Simulation summary

We ran r2SCAN on RbNaCdS2 (#119) and found that its ΔEf is -1.1 eV atom⁻¹. We ran SOGGA on CuBi2CrO6 (#12) and found that its density of electronic states g(E) within roughly 0.4 eV on either side of the Fermi level is 0.359 states/eV per atom, its spin polarisation in the vicinity of the Fermi level is 77.84 % and its max. atomic spin moment ms is 1.801 μ_B. We ran HISS on SrCu2SiS4 (#121) and found that its calculated band gap is 3.0 eV. In experiments on SrCu2SiS4 (trigonal), the band gap is 3.4 eV. When Ta2VCo2Cu (#12) is calculated with r2SCAN, the average distance from the Cu site to its 12 nearest neighbors is 2.621 Å. We ran rVV10 on Lu2In2Se5S (#8) and found that its ΔEf is -1.1 eV atom⁻¹. We ran PET-MAD-S 1.6 (machine-learned potential) on CaLa2Zn (#99) and found that its elastic stiffness c44 is 20.12 GPa, its ν_VRH is 0.273, its vL (polycrystal) is 2.919 km s⁻¹, its speed of sound (shear waves, polycrystal) is 1.631 km s⁻¹ and its Debye temperature from elastic constants is 170.7 K. When Mn3FeRh2 (#123) is calculated with SevenNet-0 (machine-learned potential), the Hill shear modulus is 83.77 GPa, the isotropic Young's modulus in the Voigt–Reuss–Hill (VRH) scheme is 221.8 GPa, the elastic stiffness c11 is 253.8 GPa, the elastic stiffness c12 is 153.5 GPa, the elastic stiffness c13 is 200.5 GPa and the elastic stiffness c33 is 333.1 GPa. We ran PBEsol on Sn6SSe3Te2 (Pmm2) and found that its frequency of the lowest Γ-point optical mode (negative values denote imaginary frequencies) is -83.65 cm^-1. We ran r2SCAN on Lu2Ge2O7 (#12) (remark: doubtful) and found that its direction-averaged hole mass mh (harmonic mean) is 2.757 m0. We ran rVV10 on ZrAs2O6F2 (P-3m1) (remark: doubtful) and found that its direction-averaged hole mass mh (harmonic mean) is 2.308 m0. We ran LDA on CaAg2In (#225) (at 3 GPa) (remark: without LO-TO splitting) and found that its highest phonon wavenumber at q = 0 (without LO–TO splitting) is 225 cm^-1. We ran r2SCAN+D3(BJ)-ATM on MgY2O4 (#74) and found that its calculated band gap is 4.2 eV. We ran HISS on MgY2Rh (#123) (remark: without LO-TO splitting) and found that its highest phonon wavenumber at q = 0 (without LO–TO splitting) is 226 cm^-1. When SrCa3Ge4 (#8) is calculated with r2SCAN, the density of electronic states g(E) within roughly 0.2 eV on either side of the Fermi level is 0.351 states/eV per atom. When SrLaAgAl (#216) is calculated with r2SCAN-L, the ΔEf is -0.2 eV atom⁻¹. We ran PBEsol on Mn3Pb (P63/mmc) (remark: without LO-TO splitting) and found that its highest phonon wavenumber at q = 0 (without LO–TO splitting) is 252 cm^-1.